[LDA] TiSi7C8 (space group Cm), neutral Si vacancy (site 2 of 7), 32-atom cell, from the pure elements (remark: doubtful: it includes the strain energy of another functional's geometry): ΔE_f = 5.7 eV
[r²SCAN+D4] Ga3AlAs2Sb2 (space group P1), neutral Ga-site vacancy (V_{Ga}) (site 1 of 3), supercell size: 32 atoms, reference: pure elements (remark: doubtful: it includes the strain energy of another functional's geometry): ΔE_f = 3.2 eV
[r2SCAN] CsPS3 (space group Immm), neutral S vacancy (5-fold site), 40-atom cell, from the pure elements: ΔE_f = 1.1 eV
[r²SCAN+D3(BJ)] Cd3Sn3WO12 (space group R3), neutral Cd vacancy, 38-atom cell, from the pure elements: ΔE_f = 5.8 eV
[optB88-vdW] Ba2H3I (space group P-3m1), neutral I vacancy, 24-atom cell, from the pure elements (remark: doubtful): ΔE_f = 5.4 eV
[PET-MAD-S 1.6 (machine-learned potential)] Hf3TiC2N2 (space group C2/m), neutral Hf vacancy (site 3 of 4), 48-atom cell, from the pure elements: ΔE_f = 2.4 eV
[r2SCAN] intermetallic Mg4PdAg2 (space group R-3m), neutral Mg-site vacancy (V_{Mg}) (7-fold site), supercell size: 28 atoms, reference: pure elements: ΔE_f = 1.7 eV
[PET-OMat-S (machine-learned potential)] intermetallic Ag5Al3 (space group C2/m), neutral Ag-site vacancy (V_{Ag}) (site 3 of 3), 24-atom simulation cell, Ag-rich chemical potentials: ΔE_f = 0.7 eV
[r2SCAN] intermetallic Pt5Ag3 (space group Cmmm), neutral Ag-site vacancy (V_{Ag}) (next to 4 Ag and 8 Pt), 32-atom simulation cell, Pt-rich chemical potentials: ΔE_f = 1.0 eV
[LDA] Pt5S2Se6Te2 (space group Cm), neutral Pt vacancy (next to 2 S, 3 Se and 1 Te), 30-atom cell, from the pure elements (remark: doubtful: it includes the strain energy of another functional's geometry): ΔE_f = 2.4 eV
[PBEsol] CuNi2GeO6 (space group R3), neutral Ni-site vacancy (V_{Ni}) (site 1 of 2), supercell size: 40 atoms, reference: pure elements (remark: doubtful: the cells may be in different spin or electronic states, so their differences needn't come from the stated change): ΔE_f = 2.6 eV
[r²SCAN+SOC] intermetallic LaRhGa6 (space group P4/mmm), neutral Ga-site vacancy (V_{Ga}) (5-fold site), supercell size: 32 atoms, reference: pure elements (remark: doubtful: it includes the strain energy of another functional's geometry): ΔE_f = 1.1 eV
[PET-OMAD-S (machine-learned potential)] Ge7S3SeTe3 (space group P1), neutral antisite Se on the S sublattice (Se_{S}) (site 2 of 3), supercell size: 70 atoms, reference: pure elements (remark: doubtful): ΔE_f = 0.0 eV
[rev-vdW-DF2] SnPtSSe3 (space group P3m1), neutral Pt-site vacancy (V_{Pt}), supercell size: 24 atoms, reference: pure elements: ΔE_f = 3.3 eV
[AM05] Hf4Nb2Al3C3 (space group C2/c), neutral C interstitial, 24-atom cell, from the pure elements (remark: doubtful: it includes the strain energy of another functional's geometry): ΔE_f = 1.2 eV
[PET-OMat-S (machine-learned potential)] Ta5GaSi2 (tantalum gallium silicide) (space group I4/mcm), neutral antisite Si on the Ga sublattice (Si_{Ga}), supercell size: 32 atoms, reference: pure elements: ΔE_f = -0.8 eV